DFT results

Q: What does r2SCAN+rVV10 give for InSbBr4 in C2/c?
A: The shortest Sb–Br bond length is 2.55 Å and the shortest In–Br bond length is 3.26 Å.

Task: estimate the r2SCAN+rVV10 result for OsPr3I3 in #11.
Answer: shortest Pr–Os bond length 2.69 Å and shortest Pr–I bond length 3.22 Å

Q: What does DFT (r2SCAN) give for RuCoSi in #129?
A: The shortest Co–Si bond length is 2.33 Å and the shortest Ru–Si bond length is 2.36 Å.

Q: What does DFT (r2SCAN) give for In2RuNi in #123?
A: The shortest Ni–In bond length is 2.74 Å and the shortest Ru–In bond length is 2.74 Å.

Q: What does DFT (r2SCAN) give for CoRh2Ga8 in C2/m?
A: The shortest Co–Ga bond length is 2.35 Å and the shortest Rh–Ga bond length is 2.59 Å.

Q: What does DFT (r2SCAN) give for Rh2AlNa2O6 in #12?
A: The shortest Al–O bond length is 1.91 Å, the shortest Rh–O bond length is 2.02 Å and the shortest Na–O bond length is 2.35 Å.

Q: What does DFT (r2SCAN) give for GaAu5Pd2 in #55?
A: The shortest Pd–Ga bond length is 2.59 Å, the shortest Au–Ga bond length is 2.74 Å and the nearest-neighbour spacing d(Au–Au) is 2.79 Å.

Task: estimate the DFT (r2SCAN) result for Sn4AuAg in #10.
Answer: shortest Au–Sn bond length 2.87 Å and shortest Ag–Sn bond length 2.89 Å

Task: estimate the DFT (r2SCAN) result for AlAuY in #62.
Answer: shortest Au–Al bond length 2.61 Å and shortest Y–Au bond length 3.04 Å

Task: estimate the r2SCAN+rVV10 result for CsCeSe2 in P63/mmc.
Answer: shortest Ce–Se bond length 3.00 Å and shortest Cs–Se bond length 3.61 Å

Q: What does DFT (r2SCAN) give for Ru2Y2Si in #15?
A: The shortest Ru–Si bond length is 2.42 Å and the shortest Y–Ru bond length is 2.86 Å.

Task: estimate the DFT (r2SCAN) result for CuMn2S4 in Fd-3m.
Answer: shortest Cu–S bond length 2.26 Å and shortest Mn–S bond length 2.41 Å